| formula | system | theory | remark | d_min(Al–O) [Å] | largest bond length d(Al–O) [Å] | bond length d(Al-Cl) [Å] | r(Al_surf–N_ads) [Å] |
|---|---|---|---|---|---|---|---|
| chlorinated α-Al2O3 (0001), terminal Cl at 5.1 nm⁻², bridging OH at 5.1 nm⁻² | surface Al atom (bonded to 3 O and Cl, and to N of the adsorbate; 1.9 Å below the adsorbate-free surface's top heavy atom) beside the adsorbed product of the step O-H* + SiH2(NEt2)2 → O-SiH2(NEt2)* + HNEt2, coverage 0.73 per nm² | r2SCAN+rVV10 | the product may have lower forms | 1.77 | 2.04 | 2.30 | 1.99 |